r²SCAN+rVV10 with HSE06 band edges predicts that the BiOI(001)/KMgF3(100) heterojunction has a valence offset (film less substrate) of 2.24 eV and a conduction offset (film less substrate) of -5.55 eV. r²SCAN+rVV10 with HSE06 band edges gives the SrTiN2(001)/GaAs(110) heterojunction a valence offset (film less substrate) of -0.750 eV and a conduction offset (film less substrate) of -0.139 eV. r²SCAN+rVV10 with HSE06 band edges predicts that the SrCu2O2(100)/Si(110) heterojunction has a valence offset (film less substrate) of -1.06 eV and a conduction offset (film less substrate) of 0.913 eV. r²SCAN+rVV10 with HSE06 band edges predicts that the SrF2(111)/MgB9N(10-11) heterojunction has a valence offset (film less substrate) of -5.13 eV and a conduction offset (film less substrate) of 1.59 eV. r²SCAN+rVV10 with HSE06 band edges gives the cubic CdSe(110)/Rb2O(110) heterojunction, lattice match 2 a valence offset (film less substrate) of -0.675 eV and a conduction offset (film less substrate) of -2.03 eV. r²SCAN+rVV10 with HSE06 band edges gives the RbAlF4(100)/CuGaS2(101) heterojunction a valence offset (film less substrate) of -4.90 eV and a conduction offset (film less substrate) of 2.58 eV. r²SCAN+rVV10 with HSE06 band edges gives the CuAlTe2(001)/MgO(100) heterojunction a valence offset (film less substrate) of 0.733 eV and a conduction offset (film less substrate) of -3.85 eV. r²SCAN+rVV10 with HSE06 band edges gives the Cu2ZnGeTe4(001)/AlP(100) heterojunction a valence offset (film less substrate) of 0.873 eV and a conduction offset (film less substrate) of -1.00 eV.